Simulation summary

Within HSE06 hybrid DFT, CuHg2AlSe4 (I-4) is found to have a calculated minimum direct band gap of 0.83 eV and a calculated band gap with SOC of 0.75 eV.